Calculated properties

Within r2SCAN on HSE06 geometries, the complex formed by carbon incorporated on the oxygen sublattice and fluorine incorporated on the oxygen sublattice in ferroelectric orthorhombic HfO2 (charge +2, spin 1/2, on the O site with 3 Hf at a mean 2.10 Å and the O site with 3 Hf at a mean 2.10 Å, about C1 symmetry, nucleus: O with 4 Hf at 2.12 to 2.23 Å, 4.61 Å from the atom with the most spin) (remark: the electron may be partly the host's own) is found to have a ¹⁷O NQCC of -1.58 MHz and a spin-up minus spin-down electron count in the atom's Voronoi cell of 0.010 electrons.